First-principles data

Within DFT-r2SCAN, CsBaSbF6 in P3 is found to have a conduction-band effective mass of 1.70 m_e.
Ni1 Pd2 Sc5 in Pbam, no. 55 was studied in DFT-r2SCAN, where its shortest Sc–Ni bond length equals 2.48 Å and its shortest Sc–Pd bond length equals 2.69 Å.
Within DFT-r2SCAN, Li1 Rh1 in P-6m2, no. 187 is found to have an average atomic basin volume of lithium from Bader analysis of 3.3 Å^3 and an average atomic basin volume of rhodium from Bader analysis of 22.9 Å^3.
VNi3Al2 in P4/mmm was studied in r2SCAN + SOC, where its mL(V) with spins along the c direction equals -0.005 μ_B and its orbital contribution to the V magnetic moment with spins oriented along the a axis equals -0.005 μ_B.
Ti4Rh5Ga in P4/mmm was studied in DFT-r2SCAN, where its ε″ (interband, 3 eV) equals 21 and its ε″ (interband, 5 eV) equals 13.
Within DFT-r2SCAN, Ba1 Ca1 F6 Mg1 in P-31c, no. 163 is found to have a conduction-band effective mass of 0.57 m_e.
HfZr3O8 in P-1 was studied in r2SCAN + SOC, where its hole-band spin splitting equals 0.00 meV, its k-linear spin-splitting coefficient of the valence band equals 0.00 eV Å, its SOC-induced conduction-band spin splitting equals 0.00 meV and its SOC-induced spin-splitting parameter α (conduction band) equals 0.00 eV Å.
Within DFT-r2SCAN, As1 P1 Pd2 Sr1 in I4mm, no. 107 is found to have a CIELAB lightness L* of 74, a CIE a* of 5, a colour coordinate b* of 3 and a colour coordinate C* (CIELAB) of 6.
Within r2SCAN+rVV10, LiAt·H2O in Pmma is found to have a shortest O–H bond length of 0.98 Å, a shortest Li–O bond length of 2.05 Å and a shortest H–At bond length of 2.75 Å.
C4 I8 O1 Y9 in Pmmn, no. 59 was studied in r2SCAN+rVV10, where its Y 4d PDOS per atom integrated over occupied states equals 1.7, its Y 4d-band center vs. EF (occupied states) equals -3.16 eV, its C 2p PDOS per atom integrated over occupied states equals 3.4, its C 2p-band center vs. EF (occupied states) equals -2.01 eV, its O 2p PDOS per atom integrated over occupied states equals 4.8 and its O 2p-band center vs. EF (occupied states) equals -5.90 eV.
Ge2 Ni1 Sr1 in Cmcm, no. 63 was studied in DFT-r2SCAN, where its average Bader charge of Sr equals 1.36 e, its average Bader charge of Ni equals -0.42 e and its average Bader charge of Ge equals -0.47 e.
Within DFT-r2SCAN, H6 Mn1 Rb1 Zn1 in P-6m2, no. 187 is found to have an average atomic basin volume of rubidium from Bader analysis of 27.0 Å^3, an average atomic basin volume of manganese from Bader analysis of 12.3 Å^3, an average atomic basin volume of zinc from Bader analysis of 13.8 Å^3 and an average atomic basin volume of hydrogen from Bader analysis of 8.4 Å^3.
Ba1 Pd2 Si2 in C2/c, no. 15 was studied in DFT-r2SCAN, where its size of the Pd NMR quadrupolar coupling CQ equals 105 MHz, its max. NQR freq. (Pd) equals 27.9 MHz, its Vzz at the Si nucleus equals -3.11 ×10²¹ V/m² and its quadrupole asymmetry parameter for silicon equals 0.86.
K4TlBr5 in I4/m was studied in DFT-HSE06, where its computed bandgap energy equals 4.53 eV.
Co2 Sn2 Ti1 in Pmmn, no. 59 was studied in DFT-r2SCAN, where its elastic shear modulus equals 67.5 GPa, its Young modulus equals 174 GPa, its transverse contraction ratio equals 0.29, its crystallographic density Dx equals 8.15 g/cm³, its K equals 136 GPa and its universal anisotropic index equals 0.13.
Nb3 Sb1 Te3 in P63/m, no. 176 was studied in r2SCAN+rVV10, where its V/N equals 25.6 A^3/atom.